Computed values

HfZrO₄ (HZO) (space group Pc, monoclinic), complex of aluminum substituting for hafnium and carbon substituting for oxygen (AlHf–CO), polar orthorhombic phase, alternating Hf/Zr (001) layers, charge state 0, S = 1/2, O site coordinated by 2 Hf and 1 Zr (average distance 2.11 Å), approximately C1 symmetry
functional: DD-PBE0 on HSE06 geometries
total aluminum spin population: 0.01 electrons
total carbon spin population: 0.75 electrons
total hafnium spin population: 0.02 electrons
total oxygen spin population: 0.20 electrons
total zirconium spin population: 0.02 electrons

wurtzite aluminum nitride, complex of zirconium substituting for aluminum and zirconium substituting for aluminum (ZrAl–ZrAl), q = -1, S = 1/2, approximate Cs symmetry
functional: r2SCAN on HSE06 geometries
total aluminum spin population: 0.20 electrons
total nitrogen spin population: 0.28 electrons
total zirconium spin population: 0.52 electrons

diamond (carbon), complex of substitutional aluminum and substitutional boron (AlC–BC), spin-1/2 defect with charge -1 in a roughly C_3v configuration
functional: DD-PBE0 on HSE06 geometries
total aluminum spin population: 0.17 electrons
total boron spin population: 0.45 electrons
total carbon spin population: 0.38 electrons

alpha-Al2O3 (space group R-3c), Na on Al's site, charge 0, spin 1, about C1 symmetry
functional: DD-PBE0 on HSE06 geometries
total aluminum spin population: -0.03 electrons
total sodium spin population: 0.03 electrons
total oxygen spin population: 2.00 electrons

h-BN (space group P63/mmc), Al on B's site next to Al on B's site, at the measured lattice, charge +1, spin 1/2, about C2 symmetry
functional: PBEsol on HSE06 geometries
total aluminum spin population: 0.01 electrons
total boron spin population: 0.04 electrons
total nitrogen spin population: 0.95 electrons

alpha-quartz SiO2 (space group P3221), Al on Si's site next to Ga on Si's site, charge -1, spin 1/2, about C1 symmetry
functional: DD-PBE0 on HSE06 geometries
total aluminum spin population: -0.01 electrons
total gallium spin population: -0.01 electrons
total oxygen spin population: 1.01 electrons
total silicon spin population: 0.00 electrons

beta-silicon nitride, complex of aluminum substituting for silicon and titanium substituting for silicon (AlSi–TiSi), 0 charge state, S = 1/2, symmetry close to C1
functional: HSE06
total aluminum spin population: 0.00 electrons
total nitrogen spin population: 1.01 electrons
total silicon spin population: 0.00 electrons
total titanium spin population: 0.00 electrons

hexagonal lanthanum oxide (space group P3̄m1, trigonal), complex of aluminum substituting for lanthanum and an oxygen vacancy defect (AlLa–VO), Q = -2, S = 1, O site, CN 4, avg. d(O–La) = 2.39 Å, ~C1
functional: DD-PBE0 on HSE06 geometries
remark: the ground state is unsure; probably depends on the cell's size
total aluminum spin population: 0.01 electrons
total lanthanum spin population: 1.14 electrons
total oxygen spin population: 0.85 electrons

monoclinic ZrO2 (space group P21/c), Al on Zr's site next to interstitial H, charge +1, spin 1/2, about C1 symmetry
functional: HSE06
remark: a lower, rearranged state exists
total aluminum spin population: 0.00 electrons
total hydrogen spin population: 0.00 electrons
total oxygen spin population: 1.04 electrons
total zirconium spin population: -0.04 electrons

HfSiO4 (space group I41/amd), Al on Si's site next to interstitial H, charge +1, spin 1/2, about C1 symmetry
functional: PBEsol on HSE06 geometries
total aluminum spin population: 0.00 electrons
total hydrogen spin population: 0.00 electrons
total hafnium spin population: -0.03 electrons
total oxygen spin population: 1.03 electrons
total silicon spin population: -0.01 electrons

beta-gallium oxide, complex of aluminum substituting for gallium and magnesium substituting for gallium (AlGa–MgGa), charge state 0, total spin 1/2, Ga sites with CN = 6 (avg. Ga–O 2.00 Å) and CN = 6 (avg. 2.00 Å), point group ≈ C1
functional: HSE06
total aluminum spin population: -0.01 electrons
total gallium spin population: -0.01 electrons
total magnesium spin population: 0.00 electrons
total oxygen spin population: 1.02 electrons